Calculated properties

[r2SCAN meta-GGA] Sr₂Pd₄InGa₃ (space group No. 115): spectral extent of optical hyperbolicity = 0.00 eV, average interband ε₂ between 800 and 2500 nm = 41
[r²SCAN+rVV10] InTe₂Se (space group No. 11): spectral extent of optical hyperbolicity = 1.30 eV, average interband ε₂ between 800 and 2500 nm = 11
[r2SCAN meta-GGA] BaSr₅Au₄ (space group No. 12): spectral extent of optical hyperbolicity = 0.00 eV, average interband ε₂ between 800 and 2500 nm = 34
[r2SCAN meta-GGA] Zr3Cu4Zn4 (space group C2/m): spectral extent of optical hyperbolicity = 0.00 eV, average interband ε₂ between 800 and 2500 nm = 39
[r2SCAN meta-GGA] Hf₂ZrNi (space group No. 123): spectral extent of optical hyperbolicity = 0.00 eV, average interband ε₂ between 800 and 2500 nm = 55
[r²SCAN+rVV10] AgInBi₂ (space group No. 123): spectral extent of optical hyperbolicity = 0.00 eV, average interband ε₂ between 800 and 2500 nm = 49
[r²SCAN+rVV10] Sc₃Te₂Se₂ (space group No. 12): spectral extent of optical hyperbolicity = 0.00 eV, average interband ε₂ between 800 and 2500 nm = 3.1
[r2SCAN meta-GGA] Ca₅Ga₅Sn (space group No. 187): spectral extent of optical hyperbolicity = 0.00 eV, average interband ε₂ between 800 and 2500 nm = 29
[r2SCAN meta-GGA] Y₄Au₃In (space group No. 123): spectral extent of optical hyperbolicity = 0.00 eV, average interband ε₂ between 800 and 2500 nm = 28
[r2SCAN meta-GGA] YbHgF₄ (space group No. 123): spectral extent of optical hyperbolicity = 0.60 eV, average interband ε₂ between 800 and 2500 nm = 0.25
[r2SCAN meta-GGA] SrPd₂CuGa₄ (space group No. 166): spectral extent of optical hyperbolicity = 0.00 eV, average interband ε₂ between 800 and 2500 nm = 25
[r2SCAN meta-GGA] CaIn2Sn6 (space group C2/m): spectral extent of optical hyperbolicity = 0.00 eV, average interband ε₂ between 800 and 2500 nm = 85